Simulation summary

We ran r2SCAN+rVV10 on Cl on Se's site in Ge4Se3S in P-1 (an ordered alloy, on the 2i site with 3 Ge neighbours at a mean 2.56 Å) and found that its d<sub>min</sub>(Cl–Ge), q = +1 is 2.51 Å, its off-center displacement of Cl (charge state +1) is 0.18 Å, its d<sub>min</sub>(Cl–Ge), q = -1 is 2.40 Å and its off-center displacement of Cl (charge state -1) is 0.23 Å.
When one Ru atom on free-standing pristine graphene is calculated with RPBE on r2SCAN+rVV10 geometries (remark: the same calculation in r2SCAN+rVV10 missed its lab check), the maximum binding energy over all sites, relative to the free atom (positive = bound) is 0.92 eV and the transition-state energy for penetration relative to the free atom is 6.32 eV.